Simulation summary

HSE06 run on Rb2Se5 in C2/m, (010) surface, 17.0 Å film finished: calculated E_g = 1.58 eV
HSE06 run on copper bismuth oxide in P4/ncc, No. 130, silicon substituting for copper (SiCu), 1 in 4 (remark: not the ground state) finished: calculated HOMO-LUMO gap = 1.332 eV, net spin magnetic moment per cell = 1 μB, maximum site-projected spin moment = 0.718 μB
r2SCAN run on Sr4Ti3O10 in I4/mmm, Y substituting for Sr (9-fold site), 25% Y (remark: doubtful) finished: net spin magnetic moment per cell = 0.360 μB, maximum site-projected spin moment = 0.131 μB
rev-vdW-DF2 run on Sb6S4Te5, sheet finished: calculated largest energy gap near the Fermi level = 0.761 eV, calculated HOMO-LUMO gap = 0.761 eV
PBEsol run on ScRh2Pt in P4/mmm, No. 123, titanium substituting for scandium (TiSc), 1 in 8 finished: substitution energy = 0.00 eV
r2SCAN run on Ge5Te6 in C2/m, No. 12 finished: E_form = 0.01 eV per atom
r2SCAN run on Au4Ag4Sn(110) surface in I4/mmm, No. 139, 12.6 Å film finished: ⟨d_NN⟩ = 2.876 angstrom, slab thickness d between the centres of the outermost atoms = 10.61 angstrom, shortest interatomic contact = 2.838 angstrom
rVV10 run on ZnSbN in Cm, No. 8, aluminum substituting for zinc (AlZn) (site 2 of 2), 1 in 10 (remark: doubtful: the average over energy may be far from the value at the Fermi level itself, and can even change the other way) finished: electronic density of states near the Fermi level (within about 0.4 eV) = 0.169 states/eV per atom
optPBE-vdW run on Ag5In2Sn2 in P-1, (001) surface, 11.2 Å film (remark: doubtful: it includes the strain energy of another functional's geometry) finished: surface formation energy = 0.68 J m-2
PBEsol run on RaCaScSbO6 in F-43m, No. 216 (remark: doubtful) finished: hole effective mass (harmonic mean over directions) = 1.207 m_e
PBEsol run on Pt3Ni5(11-20) surface in R3m, No. 160, 5.3 Å film finished: ⟨d_NN⟩ = 2.419 angstrom, slab thickness d between the centres of the outermost atoms = 4.078 angstrom, shortest interatomic contact = 2.321 angstrom
PET-OMAD-S+D3(BJ) (machine-learned potential) run on ordered In0.5Ga0.5Se0.75Te0.25 in Pm, No. 6 finished: E_form = -0.38 eV per atom
r²SCAN+D3(BJ) run on ordered W0.5Mo0.5SeTe in Pmm2, No. 25, antimony substituting for tellurium (SbTe) (next to 3 W), 1 in 8 finished: cell parameter a = 3.417 angstrom, unit cell dimension b = 13.61 angstrom, unit cell dimension c = 5.920 angstrom, doped-site bond distance d_avg, averaged over the 3 nearest neighbours = 2.747 angstrom, relative change in volume per atom = -0.543 %
r2SCAN run on SrMgCu2Si2 in P-3m1, No. 164, silver substituting for magnesium (AgMg), 1 in 4 finished: electronic density of states near the Fermi level (within about 0.4 eV) = 0.391 states/eV per atom
r2SCAN run on V3Ga2N in P4132, F substituting for N, 1 in 4 finished: cell parameter a = 6.607 angstrom, doped-site bond distance d_avg, averaged over the 6 nearest neighbours = 2.216 angstrom, relative change in volume per atom = 2.315 %
BEEF-vdW run on Pt7Cu4 in P-1, neutral Cu-on-Pt antisite (site 2 of 4), 33-atom cell, Cu-rich (remark: doubtful: it includes the strain energy of another functional's geometry) finished: E_f = -0.51 eV
MACE-MPA-0 (machine-learned potential) run on MgCdSe2 in R-3m, (11-20) surface, 3.9 Å film finished: surface formation energy = 0.32 J m-2
PBEsol run on AgNCO in R-3, Cd substituting for Ag, 8.33% Cd (remark: doubtful: the cell isn't fully relaxed) finished: net spin magnetic moment per cell = 1 μB, maximum site-projected spin moment = 0.170 μB
r2SCAN run on LuHOSe(100) surface in P21/m, No. 11, 15.2 Å film finished: surface formation energy = 0.55 J m-2
HISS run on SrMg2Ag4 in I4/mmm, (100) surface, 3.6 Å film finished: calculated E_g = 0.00 eV
r2SCAN run on In3Se2 in R-3m, (10-11) surface, 7.0 Å film finished: electronic density of states near the Fermi level (within about 0.2 eV) = 0.475 states/eV per atom
PBEsol run on LaNiGa3 in I4mm, Y substituting for La, 1 in 5 finished: electronic density of states near the Fermi level (within about 0.4 eV) = 0.482 states/eV per atom
PBEsol run on MnFePtNi in Imm2, No. 44, lithium substituting for nickel (LiNi), 1 in 8 finished: substitution energy = 0.15 eV
HSE06+D3(BJ) run on 1T-niobium disulfide, palladium substituting for niobium (PdNb), 1 in 9 finished: substitution energy = 3.38 eV